Computed values

r2SCAN-D4/SMD//B3LYP-D4 run on Sn-O bond breaking by H2PO4⁻(aq) in SnO2 modeled as a Sn(OH)3-OSn(OH)3 cluster, 3 further explicit waters, etchant at 1 mol/L, a path on which the metal first binds the new group (remark: this method missed its lab check; includes the metal's uptake of water; the metal may hold too few waters; forms with a further bridge, which can be much lower, were left out) finished: Gibbs free energy of the reactant complex relative to the separated reactants at 25 °C = -105.1 kJ mol⁻¹, G_rel of the 1st TS (forming Sn–O bond, 25 °C, zero at separated reactants) = -96.9 kJ mol⁻¹, ΔG(INT) relative to isolated reactants (bond unbroken, new metal-bound group other than H₂O, T = 25 °C) = -138.4 kJ mol⁻¹, free energy of the product complex with respect to the isolated reactants at 25 °C = -105.5 kJ mol⁻¹